Within PBEsol, RuCo$_{3}$GeSi$_{3}$ (R3) (biaxially strained by +1.5% in the (0001) plane, cell otherwise fixed) is found to have a mean distance to the nearest neighbour of 2.338 Å, a shortest distance from Si to its first shell of neighbours of 2.324 Å and a longest distance from Si to its first shell of neighbours of 2.907 Å. Within MACE-MPA-0 (machine-learned potential), TaMoIr$_{3}$Co$_{3}$ (Amm2) (biaxially strained by +0.75% in the (010) plane) is found to have a volume of 13.7 Å³/atom. Within PBEsol, PtAgCuAl (Pmmm) is found to have a formation energy of -0.37 eV/atom. CdMg$_{5}$O$_{6}$ (Cm) was studied in LDA, where its formation energy equals -2.65 eV/atom.